crystal & symmetry & system & theory & remark & result \\
\hline
Zn$_2$SnO$_4$ (zinc orthostannate) & P4$_1$22 & Zn-site Li, at the 4a Wyckoff position with 6 O nearest neighbours, average distance 2.12 Å & hybrid DFT (HSE06) & not checked against measurements & highest stable charge 1 e; lowest stable charge -1 e \\
Bi3SbTe6 & R-3m & Si on Te's site, an ordered alloy, on the 6c site with 3 Bi neighbours at a mean 3.07 Å & DD-RSH-CAM & a charge may not be stable; this method missed its lab check & highest stable charge 4 e \\
Pb2ZrTiO6 & R3m & interstitial Co & hybrid DFT (HSE06) & a lower state may be missing; a further charge may be stable; this method missed its lab check & highest stable charge 5 e \\
MgZnO$_2$ & Pmc2$_1$ & Mg-site Ca, chemically ordered alloy & DD-RSH-CAM & a further charge may be stable & highest stable charge 1 e; lowest stable charge 0.00 e \\
Mg$_3$CdTe$_4$ & P$\bar{4}$3m & Mg-site Rh, chemically ordered alloy & DD-RSH-CAM & - & highest stable charge 1 e; lowest stable charge -1 e \\
luzonite-type Ga$_3$AlAs$_4$ & - & As-site Si, chemically ordered alloy & DD-RSH-CAM & this method missed its lab check & highest stable charge 0.00 e; lowest stable charge -1 e \\
α-aluminium fluoride & R$\bar{3}$c & F-site Se & r2SCAN with HSE06 band edges & the carriers may be the host's own; a charge may not be stable; this method missed its lab check & highest stable charge 5 e \\
hafnon (hafnium orthosilicate) & - & Si-site Ru & r2SCAN with HSE06 band edges & a charge may not be stable; a further charge may be stable; the carriers may be the host's own & highest stable charge 3 e \\